Simulation summary

Ti4S6TeSe [Cm] by mBEEF → DOS within ~0.4 eV of EF 0.252 states/eV per atom
Ca4 Pt3 [R-3m] by r2SCAN meta-GGA → DOS within ~0.2 eV of EF 0.338 states/eV per atom
Mo2 Se6 W1, two-dimensional structure by HSE06 hybrid DFT → E_vac − E_CBM 3.55 eV
(10-11) Ir4 Ru1 surface [R-3m], 9.3 Å film by DFT (PBEsol) → E_surf 3.31 J m⁻²
ScPtNiSn [F-43m] by PET-OMat-S (machine-learned potential) → lowest Γ-point phonon frequency excluding acoustic modes (imaginary reported as negative) 35.50 cm-1
Y2ScAs2 [P4/mbm], Sb substituting for As, 1 in 12 by OFR2 → DOS within ~0.4 eV of EF 0.726 states/eV per atom
Cu1 Pt7 [Fm-3m], bismuth atom occupying a copper lattice site (BiCu), 1 in 4 by DFT-LDA → DOS within ~0.4 eV of EF 1.120 states/eV per atom
Li2ZrO3 [Cmmm], (010) surface, 4.7 Å film by DFT (PBEsol) → ionization potential (IP) 5.80 eV
(11-20) Co1 La2 Mn1 O6 surface [R-3], 10.9 Å film by r2SCAN+rVV10 → calculated band gap Eg 0.55 eV
Sb4STe5 [Cm] by rVV10 → atomic volume 32.8 Å3/atom
LiYMo3O8 [P3m1], S substituting for O (next to 1 Li), 1 in 24 by AM05 → calculated width of the largest electronic gap close to EF 1.335 eV, calculated energy of the lowest unoccupied state relative to the highest occupied state 1.335 eV
chalcopyrite GaAlAs2 [I-42d] by HSE06 hybrid DFT → atomic volume 22.9 Å3/atom